Simulation summary

compound & system & functional & remark & result \\
\hline
solution-phase equilibrium [Mn(C2H5O7P2)(H2O)4]⁻ ⇄ [Mn(C2H4O7P2)(H2O)4]²⁻ + H⁺ (solvent: water) & ligand, in any protonation state: 1-hydroxyethane-1,1-diphosphonate & ωB97M-V/SMD//B3LYP-D4 with 12 explicit outer waters & this method missed its lab check; the method's mean absolute error on like measurements is 1.6 log units & negative base-10 logarithm of the acid dissociation constant at 25 °C 4.2; standard molar Gibbs energy of reaction at 25 °C 24.0 kJ mol⁻¹ \\
Ge-doped InSb (F-43m, 9.0×10²⁰ cm⁻³, 6.25% of Sb sites substituted) & periodic doping, neutral charge state, lattice vectors held at pristine r2SCAN+rVV10 values, SOC off & r²SCAN & the same calculation in HSE06 missed its lab check & calculated Eg(charged) − Eg(neutral) for the undoped host with as many holes in jellium 0.008 eV; increase in the optical gap ΔEg,opt (undoped host, equal hole density in jellium) 0.621 eV; conductivity effective mass of the undoped host with an equal hole concentration in jellium 0.404 m_0; unscreened Drude plasma frequency of the pure host with equivalent jellium-compensated hole doping 1.75 eV \\
O3 adsorbed on GaN(0001), with three Cl for every four top Ga atoms & coverage 0.95 per nm², intact & HSE06-D3//r²SCAN+rVV10 & not checked against measurements; distant slab atoms move, so it may depend on the cell's size; the slab has an unscreened polarization field; at best metastable, as a reacted form is lower in r2SCAN+rVV10 & electronic adsorption energy ΔE_ads, exothermic negative 0.12 eV \\
ligand-exchange equilibrium [Hf(OH)2(H2O)6]²⁺ + C4H6O5 ⇌ [Hf(C4H4O5)(H2O)5]²⁺ + 3 H2O in water & ligand, in any protonation state: L-malate & ωB97M-V/SMD//B3LYP-D4 with 12 explicit outer waters & not checked against measurements, and ωB97M-V/SMD's mean absolute error on binding constants is 2.5 log units & base-10 logarithm of the equilibrium constant at 25 °C 5.6; standard molar Gibbs energy of reaction at 25 °C -32.0 kJ mol⁻¹ \\
H at an interstitial site in amorphous In-Ga-Sn oxide (In:Ga:Sn = 4:1:1 at. ratio) & averaged across sites, EF at the CBM, relative to half the H2 energy & HISS & a learned potential made the glass; not checked against measurements; some of its traps are shallow in r2SCAN, and may ionise in a larger cell & defect formation energy, q = -1 0.58 eV \\
Ga2O3 in the amorphous state & O atom (bonded to 3 Ga; 2.21 Å from the defect) at interstitial H (charge -1; as a hydroxyl; nearest metals Ga at 2.4 Å, Ga at 2.6 Å, Ga at 2.8 Å, Ga at 2.8 Å and Ga at 2.9 Å) & HSE06 on r²SCAN geometries & such values missed their lab check; a learned potential made the glass; metals trap two of the electrons & oxygen-17 quadrupolar coupling C_Q 4.88 MHz \\
otherwise H-saturated 4H-SiC(11-20) & reaction H(g) + F* → HF(g) (abstraction by a radical) at a surface Si atom, adjacent C-H group, surface supercell of 1.07 nm² & transition-state theory on RPBE//r²SCAN+rVV10 & r2SCAN+rVV10 missed its lab check on barriers; a barrierless path may exist; a lower path may exist & lg(r/s⁻¹) per free surface site, gas → TS, 1 Torr, 1100 °C 1.1; lg(r/s⁻¹) per free surface site, gas → TS, 1 Torr, 1350 °C 1.9; lg(r/s⁻¹) per free surface site, gas → TS, 1 Torr, 1600 °C 2.5 \\
amorphous In-Ga-Zn-O (In:Ga:Zn = 1:2:1) & O atom (bonded to 1 In and 2 Ga; 1.59 Å from the defect) at interstitial H (charge +1; as a hydroxyl; nearest metals Zn at 2.3 Å, In at 2.4 Å, Ga at 2.6 Å, In at 2.6 Å and Ga at 2.8 Å) & r²SCAN & such values missed their lab check; a learned potential made the glass & oxygen-17 quadrupolar coupling C_Q 3.80 MHz; ηQ 0.61 \\
SiO2-on-GaN heterostructure with (1-100) substrate orientation & Ga atom (bonded to 3 N at 1.93 to 1.96 Å; 1.9 Å from the defect's centre; 4.4 Å into the GaN from the interface) (the higher in binding energy of 2 such) at an N vacancy (charge +1; 3.4 Å into the GaN from the interface) in a stack & r²SCAN ΔSCF on HSE06 geometries & atoms' shifts narrowly missed their lab check; one small model of the interface & ΔBE(Ga 2p) vs. the interior average of defect-free GaN 0.51 eV \\
amorphous Al2O3 on amorphous In3GaZn2O8 & O vacancy with added 2 F (charge 0; 0.7 Å into the amorphous In3GaZn2O8 from the interface; nearest its centre are F at 1.2 Å, F at 1.2 Å and Al at 1.5 Å) in a stack & PBEsol on HSE06 geometries & atoms' shifts narrowly missed their lab check; one small model of the interface & defect-induced chemical shift of the oxygen 1s binding energy (initial state, one atom, higher-valued of 2 environments at 2.9 Å from the defect centre) 0.28 eV; initial-state shift in the 1s binding energy of one oxygen atom caused by the defect centered 3.0 Å away 0.02 eV; initial-state shift in the 1s binding energy of one oxygen atom caused by the defect centered 3.1 Å away 0.01 eV; change in Al 2p binding energy on introducing the defect (initial-state model, single atom, lower in value of 2 kinds of site 3.2 Å from the defect centre) 0.12 eV; defect-induced chemical shift of the aluminum 2p binding energy (initial state, one atom, higher-valued of 2 environments at 3.2 Å from the defect centre) 0.39 eV; initial-state shift in the 1s binding energy of one oxygen atom caused by the defect centered 3.4 Å away -0.04 eV \\
pristine Ta(110) & Hf atom (bonded to 4 Cl, and to 2 Ta of the surface) of intact adsorbed HfCl4, adsorbed at a surface density of 0.81 × 10¹⁴ per cm² & RPBE ΔSCF on r²SCAN+rVV10 geometries & its lab check passed, but had no case like this; partly dissociated, with a bond stretched by over 18%; its calibration, in a metal, may not carry over; less sure for a transition metal in a compound & Hf 4f7/2 binding energy (referenced to the Fermi level, calibrated to one measured line) 15.05 eV \\
vacancy-compensated P42/nmc HfO2 with 6.25 cation% Y and 1.56% of the O sites empty (dopants filling adjacent cation layers in sequence, layer normal along c of the polar phase) & fully relaxed Hf30Y2O63 supercell & r²SCAN+rVV10 & - & average Bader charge of O -1.38 e \\